compound  system  theory  remark  result
amorphous Si2N2O terminated with 1.7 NH2, 3.4 OH and 3.4 NH groups per nm²  etch step (*N)(*O)2Si(OH) + H2O(g) → (*N)(*O)Si(OH)2 + *OH (H2O breaking the Si-O back bond, with a neighbouring group of the surface as the proton's relay), scission of the 1.63 Å bond at the Si with starting bonds Si-O 1.62, 1.63, 1.63 Å and Si-N 1.71 Å, in-plane cell area 1.18 nm²  r2SCAN+rVV10  its edge-sharing tetrahedra may be unusually reactive; one patch of a glass that a learned potential made; one site of one small amorphous model; the surface is metastable, as it has a lower form  vibrational zero-point correction to the product energy with respect to the infinitely separated reactants 0.12 eV
H-covered GaN(0001), with one Sc atom in the nearest like top site that isn't bonded to the site  reaction H* + H* → H2(g) (recombinative desorption) at two neighbouring top atoms (Ga-H and Ga-H), H on three top atoms in four, 1.05 nm² cell  r2SCAN+rVV10  the initial surface has a lower form  ZPE correction to the reaction energy, with separated products as the final state -0.14 eV
amorphous ZrO2  reaction Zr-O + HBr → Zr-Br + H-O of one molecule with one Zr-O bond, at one 2.05 Å bond picked as typical, with the attacked Zr bonded to 7 O, and the leaving O to 3 Zr at angles of 98° and 140° to the bond  r2SCAN+rVV10  a learned potential made the glass; other bonds change too; the molecule falls apart with no barrier; the attacked bond doesn't fully break; includes a lasting rearrangement of the glass  ΔZPE of reaction (vs. free molecule + bare glass) 0.18 eV
hydroxylated monoclinic HfO2(001), with 7.6 bridging OH per nm²  reaction O-H* + O-GaMe2* → (O)2GaMe* + CH4 (later ligand exchange; following O-H* + GaMe3 → O-GaMe2* + CH4; the grafted Ga is bonded to two O of the surface), in-plane supercell area of 1.06 nm²  r2SCAN+rVV10  may be largely strain  ZPE correction to the reaction energy, to the separated products -0.03 eV
Ga2O3 in the amorphous state  reaction Ga-O + H2S → Ga-SH + H-O of one molecule with one Ga-O bond, for one 1.91 Å Ga–O bond chosen for its low-energy transition state, attacked Ga coordinated by 5 O, leaving O by 3 Ga, Ga–O–Ga angles 120° and 121° to that bond  r2SCAN+rVV10  a learned potential made the glass; other bonds change too; the attacked bond doesn't fully break  ΔZPE of reaction (vs. free molecule + bare glass) 0.18 eV
4H-SiC(000-1), with one H on each top C atom  etch step (*Si)3CH + I(g) → (*Si)3C• + HI(g) (I• taking H), 0.98 nm² cell  r2SCAN+rVV10  on the hexagonally stacked one of this polytype's two terraces; without the halogen atom's spin-orbit coupling  zero-point energy correction to the reaction energy, from separated reactants to separated products -0.15 eV
β-Si3N4(0001) surface with 6.0 NH2/nm² and 6.0 NH/nm²  reaction N-SiH2I* + NH2 → N-SiH2(NH2)* + I (ligand's substitution by a radical; following N-H* + SiH2I2 → N-SiH2I* + HI; the grafted Si is bonded to one NH of the surface), in-plane supercell area of 1.50 nm²  r2SCAN+rVV10  the products apart lie too high, without the free I atom's spin-orbit coupling  zero-point energy correction to the reaction energy (separated reactants to separated products) 0.18 eV
hydroxylated α-cristobalite SiO2(101) (single silanols, 4.9 OH/nm²)  reaction O-Zr(C5H5)(NMe2)2* + O → O-Zr(C5H5)(NMe2)(NMeCH2)* + OH (hydrogen abstraction by a radical; following O-H* + ZrCp(NMe2)3 → O-Zr(C5H5)(NMe2)2* + HNMe2; the grafted Zr is bonded to one O of the surface), in-plane supercell area of 1.63 nm²  r2SCAN+rVV10  -  zero-point energy correction to the reaction energy (separated reactants to separated products) -0.15 eV